We ran PBE on Fe3O4 (ferroferric oxide) (I41md) and found that its net magnetic moment μ is 0.00 μ_B/atom. In experiments on Fe3O4 (inverse spinel, Fd-3m), the saturation moment per atom is 0.586 μB (low temperature). We ran optB88-vdW on WVSeTe3 (P3m1) (-1.2% biaxial strain in the (0001) plane) and found that its net magnetic moment μ is 0.15 μ_B/atom.